Computed values

* AgZn₂GaS₄ (I-42m): r²SCAN+D4 static k value 8.7
* BeHgS₂ (Pmc2₁): r2SCAN meta-GGA static k value 13.2
* ZrMo2O8 (C2/c), -0.8% uniaxial strain along [010]: DFT (PBEsol) static k value 13.9
* ScSbF₆ (C2/m), at the lattice parameters of InSbF₆: r2SCAN meta-GGA static k value 18.2
* Cs₂KRbAgAuP₂ (P1): DFT (PBEsol) (remark: doubtful) static k value 13.0
* CsNa₂SbSeS₃ (Cm): r2SCAN meta-GGA static k value 6.9
* calcium metagermanate perovskite (Pnma), uniaxial [001] strain of +1%: r²SCAN+D3(BJ) static k value 17.9 [observed: CaGeO3 (perovskite, Pnma): static permittivity 25 (approximate, decompressed high-pressure phase, infrared reflectivity)]
* ZnGa₂STe₂Se (P1), under biaxial strain of +1.6% in the (100) plane: DFT (PBEsol) (remark: doubtful) static k value 12.4
* CdMg3S2Te2 (Pm), +0.75% biaxial strain in the (001) plane: r2SCAN meta-GGA static k value 8.0
* BaCu2GeS4 (P3121), -0.8% biaxial strain in the (0001) plane: DFT (PBEsol) (remark: doubtful) static k value 11.6
* Cs₄Au₂SbP (Amm2): r2SCAN meta-GGA static k value 12.9
* BaZrN₂ (I-42d): DFT (PBEsol) static k value 17.3
* TaPtAl (F-43m): DFT (PBEsol) (remark: doubtful) static k value 29.4
* Ca₄AsP₁₁ (P1): DFT (PBEsol) (remark: doubtful) static k value 22.0
* MgCl₂ (magnesium chloride) (I-42d): r2SCAN meta-GGA (remark: doubtful: it relaxed to a cell whose proportions differ from the given one's by over 8%) static k value 4.0
* CsCuS (Cmcm), -1.2% uniaxial strain along [010]: r2SCAN meta-GGA static k value 7.2